Computed values

Fe2Ir4Pt3 (C2/m) was studied in hybrid DFT (HSE06) (remark: not the ground state), where its theoretical band-gap energy equals 0.00 eV.
Within hybrid DFT (HSE06), the (100) surface of Co5Pd2 (C2/m) (8.4 Å film) is found to have a theoretical band-gap energy of 0.00 eV.
Ir2Bi2TeS (P21) was studied in M06-HF, where its theoretical band-gap energy equals 5.00 eV.
Within r2SCAN+SOC, Zr4Os (P-1) is found to have a theoretical band-gap energy of 0.00 eV.
a (100)-oriented ScAu8Ag2 surface (C2/m) (14.3 Å film) was studied in DFT-PBEsol, where its theoretical band-gap energy equals 0.00 eV.
Within optB88-vdW, a (11-20)-oriented Zr2TaMoC4 surface (R3m) (8.0 Å film) is found to have a theoretical band-gap energy of 0.00 eV.
a (100)-oriented HfPd5Cu2 surface (I4/mmm) (8.0 Å film) was studied in DFT (r2SCAN), where its theoretical band-gap energy equals 0.00 eV.
ScTaN2O (Ima2) was studied in r2SCANh, where its theoretical band-gap energy equals 1.91 eV.
Mo2Zn (P-3m1) was studied in hybrid DFT (HSE06), where its theoretical band-gap energy equals 0.00 eV.
The (100) surface of Na2CdSnS4 (I-4) (16.1 Å film) was studied in sX-LDA, where its theoretical band-gap energy equals 2.42 eV.
Within hybrid DFT (HSE06), a (100)-oriented TiVAs surface (P4/nmm) (7.1 Å film) is found to have a theoretical band-gap energy of 0.00 eV.
ScCoC2 (P4/nmm) was studied in hybrid DFT (HSE06), where its theoretical band-gap energy equals 0.00 eV.